{"formula": "gaseous Ru(NH2)Cl3", "xc": "PW6B95-D3(BJ)//ωB97X-D3(BJ)", "energy of the triplet relative to the singlet [kJ/mol]": 22.9}
{"formula": "gaseous Mo(NHSi(NH2)3)(N(CH3)2)3", "xc": "PW6B95-D3(BJ)//ωB97X-D3(BJ)", "remark": "a ground state's spin is unsure", "energy of the triplet relative to the singlet [kJ/mol]": 10.6}